DFT results

GeSbSe$_{3}$ (space group R$\bar{3}$), +0.5% strain applied along the [1$\bar{1}$00] axis | r2SCAN+D3(BJ) | energy relative to the unstrained cell: 0.127 meV/atom | uniaxial stress, positive in tension: 0.299 GPa
Rb$_{2}$YScSe$_{4}$ (space group P2/m), -1.2% strain applied along the [001] axis | PET-OMAD-S (machine-learned potential) | energy relative to the unstrained cell: 0.771 meV/atom | uniaxial stress, positive in tension: -0.741 GPa